Crystal  Symmetry  System  experimental value  Method  Remark  Incompressibility [GPa]
MnZrO$_3$  R3c  -  -  PET-OMat-S (machine-learned potential)  -  160
Ir$_5$Pd  P4/mmm  -  -  HSE06  -  347
Ir$_4$ZnGa$_3$  P4/mmm  -  -  PET-MAD-S 1.6 (machine-learned potential)  -  216
Hf$_8$Si  I4/mmm  -  -  PBEsol  -  118
Ba$_3$MgFe$_2$O$_9$  P$\bar{3}$m1  -  -  PET-OMat-S (machine-learned potential)  -  99
Mo$_3$Re$_5$  P4/mmm  -  -  PET-OMat-S (machine-learned potential)  -  302
RbAgC$_2$  P4/mmm  -  -  SOGGA11  doubtful: it relaxed to a cell whose proportions differ from the given one's by over 8%  19
MgHgZn$_2$Te$_4$  Amm2  -  -  PET-MAD-S 1.6 (machine-learned potential)  -  42
TiGeO$_4$  Cmmm  -  -  rigid-ion Morse (force field)  -  253
Au$_2$AlGaO$_4$  R$\bar{3}$m  -  -  PET-OMat-S (machine-learned potential)  -  155
Ni$_6$ZnSn  P$\bar{6}$m2  -  -  MACE-MPA-0 (machine-learned potential)  -  165
hcp La  -  -  La (dhcp, P63/mmc): bulk modulus 24.3 GPa  HSE06  -  25
Co$_5$RuAl$_6$  Cmmm  with the lattice vectors of Rh$_5$RuAl$_6$  -  PBEsol  -  113
Co$_8$Pt  I4/mmm  -  -  MACE-MPA-0 (machine-learned potential)  -  209
RuIrNi$_2$Cu$_8$  I4/mmm  -  -  PBEsol  -  205
Ag$_8$Al  I4/mmm  -  -  PET-OMat-S (machine-learned potential)  -  89
UIrSb  F$\bar{4}$3m  -  -  BEEF-vdW  -  118
Ni2AlB2  Cmmm  -  -  MACE-MPA-0 (machine-learned potential)  -  190
Y4Bi2Se9  P-1  -  -  MACE-MPA-0+D3(BJ) (machine-learned potential)  -  29
Nb$_8$Ni$_3$Au  C2/m  -  -  PBEsol  -  197
NbAg$_4$  R$\bar{3}$m  -  -  PET-OMat-S (machine-learned potential)  -  99
CaSb$_4$  P2$_1$/c  -  -  r2SCAN  -  30
Zn$_5$HgTe$_6$  P1  -  -  PET-OMAD-S (machine-learned potential)  -  51
TiTaCo$_4$Pt$_2$  Pmm2  -  -  EAM (force field)  -  201